First-principles data

According to PET-OMAD-S (machine-learned potential), HfWSi [Pnma] has a shear modulus (VRH average) of 118.2 GPa, a modulus of elasticity (Hill average) of 294.3 GPa, a Poisson's ratio νH in the Hill approximation of 0.245, a longitudinal wave velocity of the polycrystalline aggregate of 5.130 km/s, a transverse wave speed cT in a polycrystalline solid of 2.979 km/s and a θD from the mean sound velocity of 388.7 K.
According to SevenNet-0 (machine-learned potential), Hf2TiN [P63/mmc, no. 194] has a shear modulus (VRH average) of 40.25 GPa, a modulus of elasticity (Hill average) of 110.0 GPa, an elastic tensor component C11 of 236.6 GPa, an elastic tensor component C12 of 122.4 GPa, an elastic tensor component C13 of 96.98 GPa and an elastic tensor component C33 of 160.0 GPa.
At the PET-OMat-S (machine-learned potential) level, MgCu2Ga2S5 [Cm, no. 8] shows a shear modulus (VRH average) of 29.23 GPa, a modulus of elasticity (Hill average) of 76.95 GPa, a highest Gamma-point phonon wavenumber of the calculated cell of 387.6 cm-1, a Poisson's ratio νH in the Hill approximation of 0.316, a longitudinal wave velocity of the polycrystalline aggregate of 5.370 km/s and a transverse wave speed cT in a polycrystalline solid of 2.784 km/s.
According to PET-OMAD-S (machine-learned potential), TaMoPd2 [Cmmm, no. 65] has a shear modulus (VRH average) of 113.6 GPa, a modulus of elasticity (Hill average) of 295.7 GPa, a Poisson's ratio νH in the Hill approximation of 0.301, a longitudinal wave velocity of the polycrystalline aggregate of 5.461 km/s, a transverse wave speed cT in a polycrystalline solid of 2.913 km/s and a θD from the mean sound velocity of 391.3 K.
According to r²SCAN, Ba2AlTaO6 [Fm-3m] has a shear modulus (VRH average) of 106.2 GPa, a modulus of elasticity (Hill average) of 265.9 GPa, an elastic tensor component C11 of 272.9 GPa, an elastic tensor component C12 of 131.8 GPa, an elastic tensor component C44 of 139.7 GPa and a highest Gamma-point phonon wavenumber of the calculated cell of 785.2 cm-1.
According to PET-OMAD-S (machine-learned potential), Nb3W5 [Im-3m, no. 229] has a shear modulus (VRH average) of 82.27 GPa, a modulus of elasticity (Hill average) of 221.3 GPa, an elastic tensor component C11 of 354.0 GPa, an elastic tensor component C12 of 180.3 GPa, an elastic tensor component C44 of 79.36 GPa and a Poisson's ratio νH in the Hill approximation of 0.345.
At the SevenNet-l3i5 (machine-learned potential) level, LiIBr2 [R-3m] shows a shear modulus (VRH average) of 4.32 GPa, a modulus of elasticity (Hill average) of 11.85 GPa, an elastic tensor component C11 of 18.86 GPa, an elastic tensor component C12 of 7.90 GPa, an elastic tensor component C13 of 8.00 GPa and an elastic tensor component C33 of 74.43 GPa.
At the PET-OMAD-S (machine-learned potential) level, magnesium hafnate [R3c, no. 161] shows a shear modulus (VRH average) of 91.07 GPa, a modulus of elasticity (Hill average) of 230.4 GPa, an elastic tensor component C11 of 297.0 GPa, an elastic tensor component C12 of 123.9 GPa, an elastic tensor component C13 of 97.99 GPa and an elastic tensor component C33 of 246.6 GPa.
According to MACE-MPA-0 (machine-learned potential), Hf2Ti2C [P-3m1, no. 164] has a shear modulus (VRH average) of 47.17 GPa, a modulus of elasticity (Hill average) of 125.0 GPa, an elastic tensor component C11 of 207.8 GPa, an elastic tensor component C12 of 89.89 GPa, an elastic tensor component C13 of 69.28 GPa and an elastic tensor component C33 of 198.4 GPa.
At the PBEsol level, ZnSnS2 [C2/m, no. 12] shows a shear modulus (VRH average) of 24.86 GPa, a modulus of elasticity (Hill average) of 65.56 GPa, a Poisson's ratio νH in the Hill approximation of 0.319, a longitudinal wave velocity of the polycrystalline aggregate of 4.238 km/s, a transverse wave speed cT in a polycrystalline solid of 2.187 km/s and a θD from the mean sound velocity of 269.4 K.
At the SevenNet-0 (machine-learned potential) level, Ti2MoRu [P4/mmm, no. 123] shows a shear modulus (VRH average) of 38.52 GPa, a modulus of elasticity (Hill average) of 108.9 GPa, an elastic tensor component C11 of 284.1 GPa, an elastic tensor component C12 of 183.7 GPa, an elastic tensor component C13 of 176.2 GPa and an elastic tensor component C33 of 262.5 GPa.
At the SevenNet-0 (machine-learned potential) level, InAl3Sb2As2 [Amm2, no. 38] shows a shear modulus (VRH average) of 20.28 GPa, a modulus of elasticity (Hill average) of 54.01 GPa, a Poisson's ratio νH in the Hill approximation of 0.331, a Vickers hardness predicted by an empirical model of 3.063 GPa, a longitudinal wave velocity of the polycrystalline aggregate of 4.299 km/s and a transverse wave speed cT in a polycrystalline solid of 2.159 km/s.
At the PET-MAD-S 1.6 (machine-learned potential) level, CsBiSeTe [R3m, no. 160] shows a shear modulus (VRH average) of 14.96 GPa, a modulus of elasticity (Hill average) of 38.15 GPa, an elastic tensor component C11 of 47.64 GPa, an elastic tensor component C12 of 14.85 GPa, an elastic tensor component C13 of 20.29 GPa and an elastic tensor component C33 of 48.77 GPa.
According to PET-OMat-S (machine-learned potential), LaCu2Al3 [P6/mmm] has a shear modulus (VRH average) of 57.10 GPa, a modulus of elasticity (Hill average) of 140.8 GPa, an elastic tensor component C11 of 147.8 GPa, an elastic tensor component C12 of 48.07 GPa, an elastic tensor component C13 of 59.30 GPa and an elastic tensor component C33 of 164.3 GPa.
According to PBEsol, CaAs2 [P21/m, no. 11] has a shear modulus (VRH average) of 27.24 GPa, a modulus of elasticity (Hill average) of 69.18 GPa, a Poisson's ratio νH in the Hill approximation of 0.270, a longitudinal wave velocity of the polycrystalline aggregate of 4.262 km/s, a transverse wave speed cT in a polycrystalline solid of 2.392 km/s and a θD from the mean sound velocity of 282.5 K.
At the PET-OMAD-S (machine-learned potential) level, distrontium germanide [Fm-3m, no. 225] shows a shear modulus (VRH average) of 12.26 GPa, a modulus of elasticity (Hill average) of 31.41 GPa, an elastic tensor component C11 of 53.62 GPa, an elastic tensor component C12 of 9.07 GPa, an elastic tensor component C44 of 8.03 GPa and a highest Gamma-point phonon wavenumber of the calculated cell of 133.1 cm-1.
At the PET-OMat-S (machine-learned potential) level, CaCdGe [P4/nmm, no. 129] shows a shear modulus (VRH average) of 26.80 GPa, a modulus of elasticity (Hill average) of 67.37 GPa, an elastic tensor component C11 of 83.80 GPa, an elastic tensor component C12 of 22.66 GPa, an elastic tensor component C13 of 29.24 GPa and an elastic tensor component C33 of 85.98 GPa.
According to SevenNet-0 (machine-learned potential), Mg3ZnS3Te [Pm, no. 6] has a shear modulus (VRH average) of 16.40 GPa, a modulus of elasticity (Hill average) of 44.07 GPa, a Poisson's ratio νH in the Hill approximation of 0.343, a longitudinal wave velocity of the polycrystalline aggregate of 4.748 km/s, a transverse wave speed cT in a polycrystalline solid of 2.320 km/s and a θD from the mean sound velocity of 266.6 K.
At the PET-MAD-S 1.6+D3(BJ) (machine-learned potential) level, Li2MgCdSb2 [P-4m2, no. 115] shows a shear modulus (VRH average) of 28.49 GPa, a modulus of elasticity (Hill average) of 69.55 GPa, an elastic tensor component C11 of 82.20 GPa, an elastic tensor component C12 of 15.44 GPa, an elastic tensor component C13 of 26.67 GPa and an elastic tensor component C33 of 71.29 GPa.
According to PBEsol, indium tantalate [Cmmm, no. 65] has a shear modulus (VRH average) of 79.70 GPa, a modulus of elasticity (Hill average) of 209.7 GPa, a Poisson's ratio νH in the Hill approximation of 0.316, a longitudinal wave velocity of the polycrystalline aggregate of 6.066 km/s and a transverse wave speed cT in a polycrystalline solid of 3.148 km/s.
At the PET-OMat-S (machine-learned potential) level, Ni2Ga2Si [P-3m1, no. 164] shows a shear modulus (VRH average) of 64.50 GPa, a modulus of elasticity (Hill average) of 166.5 GPa, an elastic tensor component C11 of 216.2 GPa, an elastic tensor component C12 of 99.02 GPa, an elastic tensor component C13 of 77.22 GPa and an elastic tensor component C33 of 255.7 GPa.
According to MACE-MPA-0 (machine-learned potential), SrZn2GaSi [I4mm, no. 107] has a shear modulus (VRH average) of 35.68 GPa, a modulus of elasticity (Hill average) of 87.74 GPa, an elastic tensor component C11 of 103.5 GPa, an elastic tensor component C12 of 14.90 GPa, an elastic tensor component C13 of 38.88 GPa and an elastic tensor component C33 of 95.96 GPa.
At the MACE-MPA-0 (machine-learned potential) level, HgMg3O4 [P-4m2, no. 115] shows a shear modulus (VRH average) of 34.81 GPa, a modulus of elasticity (Hill average) of 93.61 GPa, an elastic tensor component C11 of 163.2 GPa, an elastic tensor component C12 of 46.43 GPa, an elastic tensor component C13 of 90.28 GPa and an elastic tensor component C33 of 123.7 GPa.
According to PET-OMat-S (machine-learned potential), CuAuBi3 [P21/m, no. 11] has a shear modulus (VRH average) of 12.20 GPa, a modulus of elasticity (Hill average) of 33.95 GPa, a Poisson's ratio νH in the Hill approximation of 0.391, a longitudinal wave velocity of the polycrystalline aggregate of 2.456 km/s, a transverse wave speed cT in a polycrystalline solid of 1.037 km/s and a θD from the mean sound velocity of 117.9 K.